Computed values

| Crystal | Space group | Case | Theory | Result |
|---|---|---|---|---|
| α-Al$_2$O$_3$ | - | Ca-on-Al substitution ($\mathrm{Ca_{Al}}$), charge +1, spin 1, about C1 symmetry, nucleus: Ca with 6 O at 2.08 to 2.29 Å, part of the defect, 4.08 Å from the atom with the most spin | r2SCAN on HSE06 geometries | C$_Q$(⁴³Ca) 4.34 MHz; atomic spin population (Voronoi partitioning) 0.026 electrons |
| monoclinic HfO2 | P21/c | Ca on Hf's site next to N on O's site, charge +2, spin 1/2, on the O site with 3 Hf at a mean 2.08 Å, about C1 symmetry, nucleus: Ca with 6 O at 2.11 to 2.32 Å and 1 N at 2.49 Å, part of the defect, 2.49 Å from the atom with the most spin | DD-PBE0 on HSE06 geometries | C$_Q$(⁴³Ca) -6.49 MHz; atomic spin population (Voronoi partitioning) 0.001 electrons |
| monoclinic O$_2$Zr | - | Ca-C pair ($\mathrm{Ca_{Zr}}$–$\mathrm{C_{O}}$), charge -1, spin 1/2, on the O site with 3 Zr at a mean 2.09 Å, about C1 symmetry, nucleus: Ca with 6 O at 2.21 to 2.42 Å, part of the defect, 2.99 Å from the atom with the most spin | HSE06 | C$_Q$(⁴³Ca) -3.72 MHz; η$_{EFG}$ 0.33; atomic spin population (Voronoi partitioning) 0.000 electrons |